First-principles data

At the MACE-MPA-0+D3(BJ) (machine-learned potential) level, Al4HfTiO10 [Amm2] (-1.2% biaxial strain in the (001) plane) shows a mean atomic volume of 10.5 Å³ per atom.

At the DFT-PBEsol level, C5NbTa2Ti2 [R3m, #160] shows a DOS within ~0.2 eV of EF of 0.320 states/eV per atom.